Calculated properties

DFT (r2SCAN) predicts that tetragonal ScIrIn5 (P4/mmm) has a PDOS(E_F) of scandium 3d orbitals per eV per atom of Sc of 0.58, a PDOS(E_F) of iridium 5d orbitals per eV per atom of Ir of 0.35, a PDOS(E_F) of indium 5s orbitals per eV per atom of In of 0.047 and a PDOS(E_F) of indium 5p orbitals per eV per atom of In of 0.20.
DFT (r2SCAN) gives orthorhombic RuRh2Al8 (Immm) a PDOS(E_F) of ruthenium 4d orbitals per eV per atom of Ru of 0.68, a PDOS(E_F) of rhodium 4d orbitals per eV per atom of Rh of 0.28 and a PDOS(E_F) of aluminum 3p orbitals per eV per atom of Al of 0.16.
r²SCAN+rVV10 gives monoclinic BaCuPuTe4 (P2_1/m) a PDOS(E_F) of barium 5d orbitals per eV per atom of Ba of 0.051, a PDOS(E_F) of copper 3d orbitals per eV per atom of Cu of 0.21, a PDOS(E_F) of plutonium 6d orbitals per eV per atom of Pu of 0.073, a PDOS(E_F) of plutonium 5f orbitals per eV per atom of Pu of 1.24, a PDOS(E_F) of tellurium 5s orbitals per eV per atom of Te of 0.008 and a PDOS(E_F) of tellurium 5p orbitals per eV per atom of Te of 0.29.
DFT (r2SCAN) predicts that Y2RhZn (P4/mmm) has a PDOS(E_F) of yttrium 4d orbitals per eV per atom of Y of 0.64, a PDOS(E_F) of rhodium 4d orbitals per eV per atom of Rh of 0.48 and a PDOS(E_F) of zinc 3d orbitals per eV per atom of Zn of 0.013.
DFT (r2SCAN) gives HfZrPd2Cu2Ga2 (P-4m2) a PDOS(E_F) of hafnium 5d orbitals per eV per atom of Hf of 0.64, a PDOS(E_F) of zirconium 4d orbitals per eV per atom of Zr of 0.71, a PDOS(E_F) of palladium 4d orbitals per eV per atom of Pd of 0.16, a PDOS(E_F) of copper 3d orbitals per eV per atom of Cu of 0.13, a PDOS(E_F) of gallium 4s orbitals per eV per atom of Ga of 0.015 and a PDOS(E_F) of gallium 4p orbitals per eV per atom of Ga of 0.24.
DFT (r2SCAN) predicts that HfZrFe4 (F-43m) has a PDOS(E_F) of hafnium 5d orbitals per eV per atom of Hf of 0.52, a PDOS(E_F) of zirconium 4d orbitals per eV per atom of Zr of 0.47 and a PDOS(E_F) of iron 3d orbitals per eV per atom of Fe of 0.40.
DFT (r2SCAN) gives monoclinic Ba6AgIn3 (P2_1/m) a PDOS(E_F) of barium 5d orbitals per eV per atom of Ba of 0.64, a PDOS(E_F) of silver 4d orbitals per eV per atom of Ag of 0.023, a PDOS(E_F) of indium 5s orbitals per eV per atom of In of 0.039 and a PDOS(E_F) of indium 5p orbitals per eV per atom of In of 0.46.
r²SCAN+rVV10 predicts that monoclinic MnZrTe4 (P2/m) has a PDOS(E_F) of manganese 3d orbitals per eV per atom of Mn of 0.32, a PDOS(E_F) of zirconium 4d orbitals per eV per atom of Zr of 0.49, a PDOS(E_F) of tellurium 5s orbitals per eV per atom of Te of 0.009 and a PDOS(E_F) of tellurium 5p orbitals per eV per atom of Te of 0.45.
DFT (r2SCAN) gives Sr3In2Sn9 (Immm) a PDOS(E_F) of strontium 4d orbitals per eV per atom of Sr of 0.30, a PDOS(E_F) of indium 5s orbitals per eV per atom of In of 0.099, a PDOS(E_F) of indium 5p orbitals per eV per atom of In of 0.23, a PDOS(E_F) of tin 5s orbitals per eV per atom of Sn of 0.097 and a PDOS(E_F) of tin 5p orbitals per eV per atom of Sn of 0.37.
DFT (r2SCAN) gives orthorhombic La2Pt3As (Fmmm) a PDOS(E_F) of lanthanum 5d orbitals per eV per atom of La of 0.32, a PDOS(E_F) of lanthanum 4f orbitals per eV per atom of La of 0.037, a PDOS(E_F) of platinum 5d orbitals per eV per atom of Pt of 0.17, a PDOS(E_F) of arsenic 4s orbitals per eV per atom of As of 0.005 and a PDOS(E_F) of arsenic 4p orbitals per eV per atom of As of 0.19.
DFT (r2SCAN) gives Mg5Au4Ge (P4/mmm) a PDOS(E_F) of gold 5d orbitals per eV per atom of Au of 0.041, a PDOS(E_F) of germanium 4s orbitals per eV per atom of Ge of 0.063 and a PDOS(E_F) of germanium 4p orbitals per eV per atom of Ge of 0.51.
DFT (r2SCAN) gives orthorhombic SrMn6Ge6 (Cmmm) a PDOS(E_F) of strontium 4d orbitals per eV per atom of Sr of 0.28, a PDOS(E_F) of manganese 3d orbitals per eV per atom of Mn of 0.68, a PDOS(E_F) of germanium 4s orbitals per eV per atom of Ge of 0.028 and a PDOS(E_F) of germanium 4p orbitals per eV per atom of Ge of 0.30.